Formula; Space group; Case; Method; Remark; Result
Pd3TlH; Pm-3m; Pb substituting for Tl, 1 in 7; GGA-PBEsol; -; substitutional energy -0.05 eV
Ba4Si3Ge9; Cm; -; r²SCAN; doubtful: it includes the strain energy of another functional's geometry; formation energy -0.25 eV/atom
Ru2PdNi3GeSi2; Amm2; -; PET-OMat-S (machine-learned potential); -; B0 206 GPa
AuAgCuIn3; C2/m, no. 12; neutral Cu vacancy, 36-site supercell; HSE12s; -; DOS near EF (about ±0.4 eV) 0.300 states/eV per atom
LiInSe2; R-3m; (10-10) surface, 6.7 Å film; r²SCAN; -; IP 6.02 eV
RbAuCdS2; Pcca, no. 54; (001) face, 7.0 Å thick film; vdW-DF3-opt1; doubtful: it includes the strain energy of another functional's geometry; γ_surf 0.53 J/m²
LaScPd2Ga2; P-3m1, no. 164; (10-10) face, 11.5 Å thick film; HSE; -; work function φ 4.30 eV
K2NiF4-type Ca2SiO4; -; Ag at the Ca position, 1-in-10 replacement; r²SCAN; -; "lattice parameter along the a axis 3.561 Å; unit-cell edge length c 11.69 Å; ⟨dNN⟩ (dopant site, 9-fold coordination) 2.545 Å; ΔV_atom/V_atom 0.125 %"